V_O with 2 added H near the a-Al2O3/a-SiO2 interface, 5.2 Å from interface 1 on the amorphous Al2O3 side | TASK (remark: one site in one model; one charge is only metastable; the glass itself may hold the carrier; the passivant doesn't stay bonded at the defect; includes a wider rearrangement of the stack; the same calculation in HSE06 missed its lab check) | thermodynamic transition level ε(+2/+1) relative to the valence band maximum of amorphous Al2O3 6.35 eV